Calculated properties

PBEsol on HSE06 geometries predicts that a pair made of a Zr-for-Hf substitution and a Ta-for-Hf substitution (Zr_{Hf}–Ta_{Hf}) in monoclinic HfO2 (space group P21/c) (charge 0, spin 1/2, about C1 symmetry, nucleus: Hf with 7 O at 2.05 to 2.25 Å, 4.04 Å from the atom with the most spin) has a net spin on the atom (in its Voronoi cell) of 0.011 electrons.
DD-PBE0 on HSE06 geometries predicts that a pair made of a Sc-for-Si substitution and an O-for-C substitution (Sc_{Si}–O_{C}) in 4H-SiC (4H polytype, charge 0, spin 1/2, on the hexagonal site of C and the quasi-cubic site of Si, about C1 symmetry, nucleus: Si with 4 C at 1.87 to 1.89 Å, 2.92 Å from the atom with the most spin) has a net spin on the atom (in its Voronoi cell) of 0.030 electrons.
PBEsol on HSE06 geometries predicts that Ga on Si's site next to interstitial Ni in diamond cubic Si (space group Fd-3m) (charge 0, spin 1/2, about Cs symmetry, nucleus: Si with 1 Ni at 2.31 Å and 4 Si at 2.35 to 2.46 Å, 2.31 Å from the atom with the most spin) has a net spin on the atom (in its Voronoi cell) of 0.051 electrons.